DFT results

formula, symmetry, case, theory, remark, result
alpha-dicobalt silicide, -, no spin, RPBE, doubtful: it includes the strain energy of another functional's geometry, energy relative to the ferromagnetic start 6.73 meV per Co atom
Ta3W4, R3, -, EAM (force field), -, lowest optical phonon at the zone centre (negative if imaginary) 89.11 cm⁻¹